First-principles data

## In2GaN3 (space group No. 6), neutral point defect Ga_i, 24-atom cell, from the pure elements
PET-OMAD-S+D3(BJ) (machine-learned potential) results
E_form: 4.8 eV

## 1T-titanium diselenide (space group No. 164), neutral point defect Li_i, 27-atom cell, Se-rich
r2SCAN+rVV10 results
remark: doubtful: it includes the strain energy of another functional's geometry
E_form: -1.7 eV